Calculations on orthorhombic NiAu2Zn (Pmmm) with DFT (r2SCAN) yield a lowest optical phonon at the zone centre (negative if imaginary) of 67.15 cm⁻¹.